Calculated properties

| Crystal | Symmetry | System | Method | Remark | Result |
|---|---|---|---|---|---|
| InGaMgO4 | R3m | - | revTPSS | doubtful | hole mass (harmonic mean over directions) 2.770 m_e |
| SnPtS4 | P2/m | - | SCAN | - | hole mass (harmonic mean over directions) 0.816 m_e |
| AgP3O8 | C2/m | - | LDA | doubtful: it relaxed to a cell whose proportions differ from the given one's by over 8% | hole mass (harmonic mean over directions) 3.791 m_e |
| Y3GaO6 | Cmc2_1 | [100] axis strained uniaxially by +0.8% | r2SCAN | doubtful | hole mass (harmonic mean over directions) 1.886 m_e |
| ordered Mg0.25Hg0.5Zn0.25Te | R3m | - | WC | - | hole mass (harmonic mean over directions) 0.106 m_e |
| Pb5CdSe3Te3 | P3m1 | - | r2SCAN | - | hole mass (harmonic mean over directions) 0.214 m_e |
| C4H7I2NTe2 | Cc | uniaxial ε_[001] = +3.6%, ε⊥ = 0 | PBEsol | - | hole mass (harmonic mean over directions) 3.085 m_e |
| LiZn2AlSe4 | I-4 | on the lattice of LiCd2AlSe4 | PBEsol | - | hole mass (harmonic mean over directions) 0.414 m_e; shear modulus (Hill average) 21.81 GPa; Young's modulus (Hill average) 52.82 GPa; elastic constant C11 50.60 GPa; elastic constant C12 20.35 GPa |
| auric chloride (AuCl3) | P2_1/c | - | rev-vdW-DF2 | - | hole mass (harmonic mean over directions) 1.832 m_e |
| ordered Ba2CaSn0.5Ge0.5Te4 | C2/m | +4.5% shear, axes [001] and [010] | PBEsol | doubtful | hole mass (harmonic mean over directions) 0.859 m_e |
| ZrSnSi2O8 | I-4 | +3% biaxial (001) strain at constant perpendicular cell length | PBEsol | doubtful | hole mass (harmonic mean over directions) 1.490 m_e |
| thiourea (thiocarbamide) phase VI | - | - | r²SCAN+D3(BJ) | - | hole mass (harmonic mean over directions) 2.150 m_e |